DFT results

Sr2SnO2Se2 (space group C2/m, no. 12); r2SCAN meta-GGA; theoretical smallest same-k valence-to-conduction gap with SOC 2.35 eV
ScHfSb2 (space group R-3m, no. 166); r2SCAN meta-GGA; imaginary part of the dielectric constant due to interband transitions at 3 eV 14; imaginary part of the dielectric constant due to interband transitions at 5 eV 9.4
Ba3Ga2Sn4 (space group C2/m, no. 12); r2SCAN meta-GGA; first-neighbor distance r(Ga–Sn) 2.77 Å; first-neighbor distance r(Ba–Ga) 3.41 Å; first-neighbor distance r(Ba–Sn) 3.46 Å
LaZn2Ge2 (space group I4/mmm, no. 139); r2SCAN meta-GGA; Zn NQCC (absolute value) 7.33 MHz; highest zero-field quadrupole resonance frequency of the Zn nuclei 2.20 MHz; main component V_zz of the EFG tensor at Ge -11.9 ×10²¹ V/m²; Ge-site field-gradient asymmetry parameter 0.00; Ge NQCC (absolute value) 56.2 MHz; highest zero-field quadrupole resonance frequency of the Ge nuclei 9.37 MHz
LiPbP3O9 (space group P-1); r2SCAN meta-GGA; elastic constant C44 19.8 GPa; elastic constant C55 23.5 GPa; elastic constant C66 30.6 GPa; elastic constant C14 4.2 GPa; elastic constant C15 1.1 GPa; elastic constant C16 -19.3 GPa
C13H13ClN4O6 (space group P-1); r²SCAN+rVV10; energy separation between the two highest valence bands 0.00 eV
Hf2Rh3In2 (space group R-3m, no. 166); r2SCAN meta-GGA; first-neighbor distance r(Hf–Rh) 2.66 Å; first-neighbor distance r(Rh–In) 2.77 Å
Fr2VCl5F (space group I4mm, no. 107); r²SCAN+U+rVV10 shifted to the HSE06 gap; zero-frequency electronic refractive index 1.79; high-frequency relative permittivity 3.19; real part of the complex refractive index at 589 nm 1.84; Δn(λ → ∞) 0.009; birefringence at 589 nm 0.006; Abbe number V_d 18
C8H5NO8U (space group C2/c); r²SCAN+rVV10; formation energy from the elements -1.02 eV/atom
CaGe3S4 (space group Cmcm); r²SCAN shifted to the HSE06 gap; zero-frequency electronic refractive index 3.37; high-frequency relative permittivity 11.4; real part of the complex refractive index at 589 nm 4.18; Δn(λ → ∞) 0.540; birefringence at 589 nm 0.682; photon energy at which the direct absorption coefficient reaches 1 μm⁻¹ 1.14 eV
Sc6CN2 (space group C2/m, no. 12); r2SCAN meta-GGA; mean net atomic charge of Sc from Bader analysis 1.40 e; mean net atomic charge of C from Bader analysis -2.36 e; mean net atomic charge of N from Bader analysis -2.06 e
Ca2LaAu3 (space group P4/mmm, no. 123); r2SCAN meta-GGA; average volume per atom 24.7 Å3/atom